DFT results

Within DFT-r2SCAN, the Ti-Fe-Rh compound Ti₃FeRh₂ [Cmmm] is found to have a closest Ti–Fe contact distance of 2.57 Å and a closest Ti–Rh contact distance of 2.65 Å. the barium indium titanium sulfide Ba₂InTiS₅ [Cmc2₁] was studied in r2SCAN+rVV10, where its closest Ti–S contact distance equals 2.33 Å, its closest In–S contact distance equals 2.40 Å and its closest Ba–S contact distance equals 3.09 Å. Within r2SCAN+rVV10, the chromium tin selenide CrSn₃Se₆ [R3] is found to have a closest Cr–Se contact distance of 2.54 Å and a closest Sn–Se contact distance of 2.71 Å. Ta3Co3N [Fd-3m] was studied in DFT-r2SCAN, where its closest Ta–N contact distance equals 2.14 Å and its closest Co–Co contact distance equals 2.41 Å. Within DFT-r2SCAN, Ni2CuAuZn4 [R-3m] is found to have a closest Cu–Zn contact distance of 2.45 Å, a closest Ni–Zn contact distance of 2.49 Å and a closest Au–Zn contact distance of 2.59 Å. Within r2SCAN+rVV10, PdF5 [C2/c] is found to have a closest Pd–F contact distance of 1.85 Å. Within r2SCAN+rVV10, the strontium calcium indium oxide SrCa₂InO [P4/mmm] is found to have a closest Ca–O contact distance of 2.42 Å, a closest Sr–O contact distance of 2.61 Å and a closest Sr–In contact distance of 3.42 Å. Within r2SCAN+U, the potassium manganese chromium fluoride KMnCrF₆ [P3̄1c] is found to have a closest Cr–F contact distance of 1.92 Å, a closest Mn–F contact distance of 2.13 Å and a closest K–F contact distance of 2.66 Å. NdOF [Pnma] was studied in DFT-r2SCAN, where its closest Nd–O contact distance equals 2.34 Å and its closest Nd–F contact distance equals 2.44 Å. the sodium copper bromide Na₂CuBr₄ [C2/m] was studied in r2SCAN+U+rVV10, where its closest Cu–Br contact distance equals 2.44 Å and its closest Na–Br contact distance equals 2.86 Å. Within DFT-r2SCAN, the gold scandium neptunium oxide AuSc₂NpO₈ [C2/m] is found to have a closest Np–O contact distance of 1.85 Å, a closest Au–O contact distance of 1.98 Å and a closest Sc–O contact distance of 2.06 Å. NpBr₆Cl [C2/m] was studied in r2SCAN+rVV10, where its closest Br–Br contact distance equals 2.32 Å, its closest Np–Br contact distance equals 2.62 Å and its closest Np–Cl contact distance equals 2.66 Å. Nd2Ni2Al [Immm] was studied in DFT-r2SCAN, where its closest Ni–Al contact distance equals 2.55 Å and its closest Nd–Ni contact distance equals 2.94 Å. the rubidium samarium chloride Rb₃SmCl₆ [P2₁/c] was studied in r2SCAN+rVV10, where its closest Sm–Cl contact distance equals 2.69 Å and its closest Rb–Cl contact distance equals 3.17 Å. the strontium calcium uranium arsenide Sr₂CaUAs₄ [P2/m] was studied in r2SCAN+rVV10, where its closest U–As contact distance equals 2.73 Å, its closest Ca–As contact distance equals 2.97 Å and its closest Sr–As contact distance equals 3.07 Å. the Ra-Mg-Pb compound RaMgPb [P4/nmm] was studied in DFT-r2SCAN, where its closest Mg–Pb contact distance equals 3.08 Å and its closest Ra–Pb contact distance equals 3.73 Å. Within r2SCAN+rVV10, AgReO₂F₄ [P4̄2₁m] is found to have a closest Re–O contact distance of 1.68 Å, a closest Re–F contact distance of 1.87 Å and a closest Ag–F contact distance of 2.32 Å. Ni₂AsSe₂ [P6₃/mmc] was studied in r2SCAN+rVV10, where its closest Ni–Se contact distance equals 2.36 Å and its closest Ni–As contact distance equals 2.43 Å. PbInIO₆ [P312] was studied in DFT-r2SCAN, where its closest I–O contact distance equals 1.90 Å, its closest In–O contact distance equals 2.16 Å and its closest Pb–O contact distance equals 2.56 Å. Within r2SCAN+rVV10, C14H11EuN2O11 [P-1] is found to have a closest H–O contact distance of 0.97 Å, a closest H–C contact distance of 1.08 Å, a closest C–O contact distance of 1.22 Å, a closest N–C contact distance of 1.33 Å, a closest C–C contact distance of 1.38 Å and a closest Eu–O contact distance of 2.37 Å. (O₂)PtF₆ [R3̄] was studied in r2SCAN+rVV10, where its closest O–O contact distance equals 1.15 Å and its closest Pt–F contact distance equals 1.86 Å. Within DFT-r2SCAN, the samarium platinum germanide SmPt₂Ge₂ [P4/nmm] is found to have a closest Pt–Ge contact distance of 2.44 Å and a closest Sm–Ge contact distance of 3.27 Å. Mn24Ru5 [C2] was studied in DFT-r2SCAN, where its closest Mn–Mn contact distance equals 2.29 Å and its closest Mn–Ru contact distance equals 2.60 Å. Tl3Ce2MnSe6 [C2/m] was studied in r2SCAN+rVV10, where its closest Mn–Se contact distance equals 2.77 Å, its closest Ce–Se contact distance equals 2.90 Å and its closest Tl–Se contact distance equals 3.26 Å. the actinium aluminum vanadium oxide Ac₂AlVO₆ [C2/m] was studied in r2SCAN+U, where its closest Al–O contact distance equals 1.91 Å, its closest V–O contact distance equals 1.98 Å and its closest Ac–O contact distance equals 2.67 Å. Ca₃Cr₃(PO₄)₄ [P1̄] was studied in r2SCAN+U, where its closest P–O contact distance equals 1.51 Å, its closest Cr–O contact distance equals 1.99 Å and its closest Ca–O contact distance equals 2.30 Å. Within DFT-r2SCAN, the yttrium nickel platinum germanide Y₂NiPt₃Ge₄ [P4̄m2] is found to have a closest Pt–Ge contact distance of 2.44 Å, a closest Ni–Ge contact distance of 2.46 Å and a closest Y–Ge contact distance of 3.16 Å. Within DFT-r2SCAN, the Y-Zn compound YZn₈ [I4/mmm] is found to have a closest Zn–Zn contact distance of 2.57 Å and a closest Y–Zn contact distance of 2.92 Å. Within r2SCAN+U+rVV10, KCu2TiCl8 [P-1] is found to have a closest Cu–Cl contact distance of 2.23 Å, a closest Ti–Cl contact distance of 2.29 Å and a closest K–Cl contact distance of 3.09 Å. the rubidium cadmium antimonide Rb₄CdSb₂ [R3̄m] was studied in r2SCAN+rVV10, where its closest Cd–Sb contact distance equals 2.65 Å and its closest Rb–Sb contact distance equals 3.64 Å. the barium gold oxide Ba₂AuO₃ [Cmcm] was studied in DFT-r2SCAN, where its closest Au–O contact distance equals 2.00 Å and its closest Ba–O contact distance equals 2.60 Å. Ta2PtTe7 [C2/m] was studied in r2SCAN+rVV10, where its closest Ta–Te contact distance equals 2.68 Å and its closest Pt–Te contact distance equals 2.69 Å.